{"compound": "trigonal ScGa2BN4", "space_group": "P3m1, #156", "method": "HSE", "computed energy band gap [eV]": 3.3}
{"compound": "MgZnO2", "space_group": "P3m1", "system": "P3m1 order with 38% unlike pairs", "method": "GGA-PBE", "cell volume per atom [Å³/atom]": 12}
{"compound": "4H-SiC", "space_group": "P6_3mc, #186", "system": "+3% biaxial strain in the (0001) plane", "method": "HSE06@PBE", "computed smallest direct gap [eV]": 4.258, "experimental value": "unstrained SiC (cubic, F-43m): smallest direct gap = 6.0 eV (300 K)"}
{"compound": "monoclinic Ga3Al3As2Sb4", "space_group": "Cm, #8", "system": "-1.6% biaxial strain in the (100) plane", "method": "GGA-PBE", "computed smallest direct gap [eV]": 0.283}